First-principles data

Calculations on the Hf-Cu-Be compound Hf2Cu2Be15 [R-3m, #166] with DFT-r2SCAN yield a shortest Be–Be bond length of 2.16 Å, a shortest Cu–Be bond length of 2.29 Å and a shortest Hf–Cu bond length of 2.65 Å.

With r2SCAN+rVV10, we obtain for copper chromium telluride (Cu2CrTe4) [P-42m, #111] a magnitude of the Cr spin magnetic moment with spin-orbit coupling of 2.30 μ_B.

Calculations on C6H8Cl2O4Pb2 [P21/c, #14] with r2SCAN+rVV10 yield an energy separation between the two highest valence bands of 0.00 eV.

Calculations on Ca3Au8In [R3m] with DFT-r2SCAN yield a formation energy of -0.56 eV/atom.

With r2SCAN+U+rVV10, we obtain for MoO2 [R3m] a Mo 4d orbital occupancy per atom of 4.0, a VBM-referenced center of mass of the occupied Mo 4d partial DOS of -4.94 eV, an O 2p orbital occupancy per atom of 4.7 and a VBM-referenced center of mass of the occupied O 2p partial DOS of -5.22 eV.

Calculations on holmium rhodium germanide (HoRhGe2) [Immm, #71] with DFT-r2SCAN (remark: 4f levels left out) yield a calculated band gap Eg of 0.00 eV.

With DFT-r2SCAN, we obtain for the Ta-Nb compound Ta6Nb5 [C2/m, #12] an interband contribution to ε2 at 3 eV of 18 and an interband contribution to ε2 at 5 eV of 20.

Calculations on cesium mercury oxide (Cs2HgO2) [I4/mmm, #139] with r2SCAN+rVV10 yield an average Bader charge of Cs of 0.82 e, an average Bader charge of Hg of 0.65 e and an average Bader charge of O of -1.15 e.

With r2SCAN with spin–orbit coupling, we obtain for VCrIr6 [P-6m2] a Cr orbital magnetic moment (spin quantization axis along c) of 0.084 μ_B and a chromium orbital moment m_orb for S ∥ a of 0.069 μ_B.

With r2SCAN+rVV10, we obtain for potassium thallium ruthenium chloride (K2TlRuCl6) [P-1, #2] a K 3p orbital occupancy per atom of 6.0, a VBM-referenced center of mass of the occupied K 3p partial DOS of -13.23 eV, a Tl 6s orbital occupancy per atom of 1.9, a VBM-referenced center of mass of the occupied Tl 6s partial DOS of -4.21 eV, a Tl 6p orbital occupancy per atom of 0.8 and a Ru 4d orbital occupancy per atom of 6.6.

Calculations on MgCrBO4 [Pnma] with r2SCAN+U yield a mean Bader basin volume V_Bader of Mg of 4.7 Å^3, a mean Bader basin volume V_Bader of Cr of 7.8 Å^3, a mean Bader basin volume V_Bader of B of 1.2 Å^3 and a mean Bader basin volume V_Bader of O of 12.5 Å^3.

Calculations on Sr3CaMn2Ti2O12 [Cmm2, #35] with r2SCAN+U shifted to the HSE06 gap yield a long-wavelength refractive index of 2.37, a high-frequency relative permittivity of 5.62, a n(589 nm) of 2.56, a double refraction at long wavelengths of 0.002, a birefringence at 589 nm of 0.006 and a lowest photon energy with direct absorption coefficient α_dir ≥ 1 μm⁻¹ of 2.52 eV.

With DFT-r2SCAN, we obtain for the Ca-Pd-In-Sn compound CaPd4InSn2 [R-3m, #166] an unscreened Drude plasma frequency ħω_p of 5.92 eV, a smallest eigenvalue of the unscreened plasma frequency tensor of 5.22 eV, a lowest plasmon energy ħω_pl of 12.17 eV, a quasi-static Q_LSPR (−ε1/ε2) at 633 nm of 0.39, an αs (opaque sample) of 37 % and a VLT (10 nm film) of 39 %.

Calculations on the Zr-Nb-Ru compound Zr2Nb2Ru [I4/mmm, #139] with DFT-r2SCAN yield a plasma frequency ωp of 4.65 eV, an RMS Fermi velocity of 4.09 ×10⁵ m/s, a ρ0 × λ of 9.87 ×10⁻¹⁶ Ω m², a ħω_p,min of 2.53 eV, a maximum plasma frequency of 5.40 eV and a ρ0λ along the best axis of 7.44 ×10⁻¹⁶ Ω m².

With DFT-r2SCAN, we obtain for Sc2(CN2)3 [C2/m] an average Bader charge of Sc of 2.09 e, an average Bader charge of C of 1.81 e and an average Bader charge of N of -1.60 e.

With DFT-r2SCAN, we obtain for Pr2Re3Si5 [P4/mnc] a bulk modulus of 162 GPa.

Calculations on yttrium zirconium aluminum nitride (Y2Zr4Al3N3) [C2/c, #15] with DFT-r2SCAN yield an average Bader charge of Y of 1.65 e, an average Bader charge of Zr of 1.43 e, an average Bader charge of Al of -1.06 e and an average Bader charge of N of -1.95 e.

Calculations on barium nickel platinum oxide (Ba2NiPtO6) [Fm-3m, #225] with r2SCAN+U yield an elastic constant C11 of 217 GPa, an elastic constant C12 of 101 GPa and an elastic constant C44 of 81.0 GPa.

Calculations on BaHgCdBr6 [P312] with r2SCAN+rVV10 yield a formation energy of -1.31 eV/atom.

With DFT-r2SCAN, we obtain for barium tungsten oxide (Ba3WO6) [P-1, #2] an energy above the convex hull of 37 meV atom⁻¹, an energy of cohesion of 6.02 eV/atom, a calculated density of 6.61 g/cc and a ΔHf (incl. SOC) of -2.898 eV/atom.

With DFT-r2SCAN, we obtain for YbNb(BO3)2 [R-3, #148] an interband contribution to ε2 at 3 eV of 0.38 and an interband contribution to ε2 at 5 eV of 1.7.

Calculations on Sc3RuC3 [Cmcm] with DFT-r2SCAN yield a Sc 3d orbital occupancy per atom of 1.8, a Ru 4d orbital occupancy per atom of 6.9, a centroid of the occupied Ru 4d PDOS (EF = 0) of -3.84 eV, a C 2p orbital occupancy per atom of 3.3 and a centroid of the occupied C 2p PDOS (EF = 0) of -3.08 eV.

Calculations on CsAgPdCl6 [P312] with r2SCAN+rVV10 yield a valence-band hole effective mass within the ab plane of 22 m_0 and a m*h,∥c of 29 m_0.

With DFT-r2SCAN, we obtain for ordered VW0.5Mo0.5 [Fm-3m, #225] a V 3d orbital occupancy per atom of 3.9, a centroid of the occupied V 3d PDOS (EF = 0) of -1.58 eV, a W 5d orbital occupancy per atom of 5.1, a centroid of the occupied W 5d PDOS (EF = 0) of -2.11 eV, a Mo 4d orbital occupancy per atom of 5.4 and a centroid of the occupied Mo 4d PDOS (EF = 0) of -2.15 eV.